Calculated properties

According to HSE06, CaPt3Al2 in P6/mmm has a density of states within about 0.4 eV of the Fermi level of 0.242 states/eV per atom.
At the r2SCAN+D3(BJ)-ATM level, Cu substituting for Ir in L10 VIr in P4/mmm (1 in 16) shows a density of states within about 0.4 eV of the Fermi level of 0.930 states/eV per atom.
According to rev-vdW-DF2+SOC, Au incorporated on the Ni sublattice (site 4 of 4) in Ni$_{4}$Co$_{3}$Mn$_{3}$ in P4mm (25% Au-doped) has a density of states within about 0.4 eV of the Fermi level of 1.128 states/eV per atom, a net spin moment of the cell of 17.45 μB, a largest spin moment on one atom of 3.333 μB and a largest orbital moment on one atom, in size of 0.090 μB.
According to HSE06, Si incorporated on the Ge sublattice in Fe$_{2}$ThGe$_{2}$ in I4/mmm (substituted fraction x = 1/10) has a density of states within about 0.4 eV of the Fermi level of 0.390 states/eV per atom.